First-principles data

According to r2SCAN-D4//ωB97X-D3(BJ), gaseous Si(OH)(OMe)3 (name: hydroxytrimethoxysilane) (remark: not checked against measurements) has a vertical IE of 9.58 eV and an AIE of 9.17 eV. At the PBE0-D3(BJ)//ωB97X-D3(BJ) level, gaseous FeCpCl (name: chloro(cyclopentadienyl)iron) (remark: not checked against measurements) shows a vertical IE of 8.37 eV, a vertical electron affinity of 0.99 eV, an AEA of 1.05 eV and a vertical detachment energy (VDE) of the anion of 1.07 eV.